| compound | symmetry | case | theory | result |
|---|---|---|---|---|
| (110)-oriented V2Ru2Ga surface | #63 | thickness t = 5.9 Å | r2SCAN meta-GGA | surface formation energy 2.81 J m-2 |
| Mg2CuInS4 | I-42m | Cl substituting for S, 1 in 16 | r2SCAN meta-GGA | a 5.631 Å; c 11.26 Å; mean distance between the dopant and its 4 nearest neighbours 2.686 Å; volume change per atom 1.684 % |
| (001)-oriented LiGdO2 surface | #62 | thickness t = 7.9 Å | HSEsol | maximum local spin moment 6.858 μ_B |
| NbCu2Al | #123 | - | DFT (PBEsol) | near-Fermi-level density of states (DOS, window half-width ≈ 0.4 eV) 0.534 states/eV per atom |
| WMo2Ge4Si2 | Fmm2 | C substituting for Ge (next to 4 Ge, 2 Mo, 1 Si and 3 W), 25% C | r2SCAN meta-GGA | a 4.435 Å; b-axis length 8.359 Å; c 13.54 Å; mean distance between the dopant and its 10 nearest neighbours 2.693 Å; volume change per atom -3.817 % |
| (110)-oriented YZr4Ru5 surface | #123 | thickness t = 9.2 Å | HSE06 hybrid DFT | work function Φ 4.08 eV |
| GeBiSbTe4 | #12 | isolated sheet, number of layers: 2 | DFT-LDA | ionization energy 5.00 eV |
| (100)-oriented HgP2 surface | #96 | thickness t = 7.9 Å | r2SCAN meta-GGA | ionization energy 4.78 eV |
| Sc4TaS2 | Cmcm | - | OFR2 | volume per atom 19.9 A^3/atom |
| Ti5Hf2C2N5 | C2/m | neutral Hf vacancy, 42-atom cell | DFT (PBEsol) | near-Fermi-level density of states (DOS, window half-width ≈ 0.4 eV) 0.299 states/eV per atom |
| ScAgTe2 | #160 | V_Sc×, supercell of 28 atoms | r2SCAN meta-GGA | computed largest gap near EF 0.698 eV; computed occupied-unoccupied gap 0.000 eV |
| braggite (PdPt3S4) | - | Cl_S, 1 in every 16 substituted | r²SCAN+SOC | computed largest gap near EF 0.276 eV; computed occupied-unoccupied gap 0.000 eV |
| ZnIr2Se4 | I41/amd | S substituting for Se, 1 in 16 | HSE06 hybrid DFT | computed largest gap near EF 1.646 eV; computed occupied-unoccupied gap 1.646 eV |
| HfTa2TiO8 | #8 | N_O (site 4 of 8), 1 in every 24 substituted | optB88-vdW | near-Fermi-level density of states (DOS, window half-width ≈ 0.4 eV) 0.216 states/eV per atom |
| CaFe2Al3 | #63 | - | SOGGA | near-Fermi-level density of states (DOS, window half-width ≈ 0.4 eV) 0.661 states/eV per atom; spin polarisation near the Fermi level -19.20 %; maximum local spin moment 1.349 μ_B |
| Nb5Se4 | I4/m | Ag substituting for Nb (7-fold site), 1 in 15 | HSE06 hybrid DFT | substitutional energy 1.70 eV |